First-principles data

O₅PW [Pnma], (001) biaxial strain, ε = +0.5%
functional: DFT-PBEsol
energy relative to the unstrained cell: 0.376 meV/atom
mean in-plane stress, positive in tension: 1.059 GPa

CuInSe₂ (copper indium selenide) [Pmn2₁], (010) biaxial strain, ε = +2%
functional: SevenNet-l3i5 (machine-learned potential)
energy relative to the unstrained cell: 5.156 meV/atom
mean in-plane stress, positive in tension: 1.623 GPa

Co3Mn [Pm-3m], -0.5% biaxial strain in the (001) plane
functional: MACE-MPA-0 (machine-learned potential)
energy relative to the unstrained cell: 0.303 meV/atom
mean in-plane stress, positive in tension: -0.884 GPa

Cs2SnI6 [Fm-3m], +1% biaxial strain in the (110) plane
functional: PBE+D3
energy relative to the unstrained cell: 0.648 meV/atom
mean in-plane stress, positive in tension: 0.218 GPa

ZrTe₂ (zirconium(IV) telluride), two-dimensional (2D) nanosheet, uniaxial strain of +1% parallel to the shortest primitive vector
functional: PET-OMAD-S (machine-learned potential)
energy relative to the unstrained cell: 0.643 meV/atom
uniaxial stress, positive in tension: 0.439 N/m

L10 VIr [P4/mmm], +1.5% biaxial strain in the (001) plane, other dimensions held
functional: PET-OMat-S (machine-learned potential)
energy relative to the unstrained cell: 10.83 meV/atom
mean in-plane stress, positive in tension: 8.143 GPa

zincblende mercury(II) selenide, (001) biaxial strain, ε = -0.75%
functional: DFT (LDA)
energy relative to the unstrained cell: 0.370 meV/atom
mean in-plane stress, positive in tension: -0.293 GPa

Mo₂O₁₂ReW [I4mm], uniaxial [001] strain of -1.2%
functional: MACE-MPA-0 (machine-learned potential)
energy relative to the unstrained cell: 0.876 meV/atom
uniaxial stress, positive in tension: -1.685 GPa

CrS₂ (chromium disulfide) [Fd3̄m], (001) biaxial strain, ε = -1.5%
functional: PET-OMat-S (machine-learned potential)
energy relative to the unstrained cell: 1.710 meV/atom
mean in-plane stress, positive in tension: -1.097 GPa

GeHf₃O₈ [P4̄3m], (111) biaxial strain, ε = -2%
functional: SevenNet-l3i5 (machine-learned potential)
energy relative to the unstrained cell: 8.158 meV/atom
mean in-plane stress, positive in tension: -6.036 GPa

InGaN2 [Pmc21], -0.75% uniaxial strain along [010]
functional: PET-MAD-S 1.6 (machine-learned potential)
energy relative to the unstrained cell: 0.515 meV/atom
uniaxial stress, positive in tension: -1.641 GPa

MnCo7 [P4/mmm], +2.4% biaxial strain in the (001) plane
functional: MEAM (force field)
energy relative to the unstrained cell: 9.114 meV/atom
mean in-plane stress, positive in tension: 5.241 GPa